La3H2FCl6 in Cm; SevenNet-l3i5+D3(BJ) (machine-learned potential); G_Hill 15.04 GPa; isotropic Young's modulus in the Voigt–Reuss–Hill (VRH) scheme 39.09 GPa; frequency of the highest optical mode at Γ in the computed cell 1326 cm-1; formation energy referenced to the R3m phases of LaHCl₂ and LaFCl₂ -0.856 meV per atom; Poisson's ratio (Hill) 0.299
SnIn₂MgAs₄ in I-42m, #121, (001)-plane biaxial strain: +0.5%; hybrid DFT (HSE06); εzz (z normal to the (001) plane) -0.555 %
AgPtTi in P4/nmm, #129; DFT (r2SCAN); density 11.93 g/cm^3; avg. NN distance rNN 2.681 Å; a 3.372 Å; cell parameter along the c axis 8.595 Å; mean Ag-site bond distance (CN = 14) 3.000 Å
RhAgS₂ in R-3m, #166; optB88-vdW; effective mass of electrons 0.27 m0
Ca3BSbO3 in P63/mmc; PET-OMat-S (machine-learned potential); atomic volume 18.7 Å3/atom
CuNaC₂ in P4/mmm, #123; rev-vdW-DF2; frequency of the lowest Γ-point optical mode (negative values denote imaginary frequencies) 101.6 cm-1
ScRhZn4 in F-43m; AM05; ΔEf -0.49 eV per atom
Co₂Ru₂YLaB₄ in C222, #21; r²SCAN+SOC; density of electronic states g(E) within roughly 0.2 eV on either side of the Fermi level 0.251 states/eV per atom
Cu₄ScMg in F-43m, #216, uniaxial strain ∥ [111]: +2%, transverse dimensions constant; WC; density of electronic states g(E) within roughly 0.2 eV on either side of the Fermi level 0.534 states/eV per atom
AlGa₃In₃As₇ in R3m, #160; DFT (r2SCAN); ΔEf -0.43 eV per atom
Au₂TaZr₅ in P-4m2, #115; DFT (r2SCAN); density of electronic states g(E) within roughly 0.2 eV on either side of the Fermi level 0.771 states/eV per atom
SnGe₇C₄ in P3m1, #156, uniaxially strained by -0.5% along [11-20]; hybrid DFT (HSE06); density of electronic states g(E) within roughly 0.4 eV on either side of the Fermi level 0.114 states/eV per atom; strain energy per atom 0.230 meV per atom; stress along the uniaxial loading direction (positive for tension) -0.951 GPa
SrGe₂Cl₆ in C2/m, #12; r²SCAN+rVV10; ΔEf -1.53 eV per atom
Al₄W₂La in I4/mmm, #139; DFT-PBEsol; elastic stiffness c33 319.2 GPa; elastic stiffness c44 65.08 GPa; Poisson's ratio (Hill) 0.254; longitudinal sound speed in the polycrystalline material 5.532 km/s; transverse elastic wave velocity in the polycrystal 3.177 km/s; Debye temperature from elastic constants 403.1 K
SnSi₂ in I4₁/amd, #141; DFT-PBEsol; atomic volume 24.4 Å3/atom
Pb₂Zn₂CaBa in P-3m1, #164; DFT (r2SCAN); computed VBM–CBM gap 0.00 eV
AuNb in Pmma, #51; DFT-PBEsol; density of electronic states g(E) within roughly 0.2 eV on either side of the Fermi level 0.723 states/eV per atom; avg. Fermi velocity vF 4.520 10⁵ m/s; G_Hill 65.91 GPa; isotropic Young's modulus in the Voigt–Reuss–Hill (VRH) scheme 178.4 GPa; Drude ħω_p (rms average over x, y and z) 5.230 eV; orientation-averaged ρλ product 9.547 10⁻¹⁶ Ω m²
NiAs-type CrSe; DFT-PBEsol (remark: not the ground state); net spin moment 1.66 Bohr magnetons per atom
Hf2GeSiO8 in C2/m; DFT (r2SCAN); density 7.692 g/cm^3; avg. NN distance rNN 1.866 Å; a 9.167 Å; b lattice parameter 6.001 Å; cell parameter along the c axis 4.598 Å; β (conventional cell) 91.33 deg
Al₃RhRu₃Ti in Amm2, #38; DFT-PBEsol; atomic volume 13.4 Å3/atom
TiSiO₄ in I-4, #82; DFT (LDA) (remark: doubtful: it includes the strain energy of another functional's geometry); ΔEf -3.10 eV per atom
NiFe₂ in C2/m, #12; DFT-PBEsol; computed VBM–CBM gap 0.00 eV
VSn₃S₇Te in P3m1, #156; PBEsol+DMFT; maximum long-time d-shell magnetic moment in the paramagnetic phase 1.376 μB; largest instantaneous d-electron local moment 2.179 μB; m*/m_band 2.492
AlBrI₂ in Cm, #8; rSCAN; computed VBM–CBM gap 2.81 eV
ScLiFr₂Br₂Cl₄ in I4/mmm, #139; TASK (remark: doubtful); effective mass of electrons 3.89 m0
FeLa₂KO₆ in R-3, #148; DFT-PBEsol; effective mass of electrons 1.69 m0
Hg₃Cd₂STe₄ in Cm, #8, uniaxial strain ∥ [010]: -2.4%, transverse dimensions constant; DFT (r2SCAN); frequency of the lowest Γ-point optical mode (negative values denote imaginary frequencies) 14.01 cm-1
ZnLi₂GeS₄ in I-42m, #121; PET-MAD-S 1.6 (machine-learned potential); K0 48 GPa
La₄PAsSb₂ in P2/m, #10, uniaxially strained by -1% along [001]; DFT (r2SCAN); a 7.777 Å; b lattice parameter 4.485 Å; cell parameter along the c axis 7.731 Å; density 5.904 g/cm^3; avg. NN distance rNN 3.124 Å; min. As–1NN distance 3.104 Å
AlGaN₂ in I-42d, #122, -2.25% biaxial strain parallel to (001), zero out-of-plane strain; DFT (r2SCAN); frequency of the lowest Γ-point optical mode (negative values denote imaginary frequencies) 222.5 cm-1
CaCu2P2 in P-3m1; DFT-PBEsol; atomic volume 16.8 Å3/atom
BiSbSTeSe in Cm, #8, (100)-plane biaxial strain: +1%; HSE06+D3(BJ); computed min. direct gap 0.573 eV